Calculated properties

Q: What does DFT-PBEsol give for Zn<sub>3</sub>Hg<sub>2</sub>Cd<sub>3</sub>S<sub>8</sub> (#156) (-3% (0001) biaxial strain)?
A: The mean atomic volume is 21.9 Å^3/atom.

Q: What does hybrid DFT (HSE06) give for B<sub>4</sub>P<sub>2</sub>BiSb (#115)?
A: The mean atomic volume is 14.9 Å^3/atom.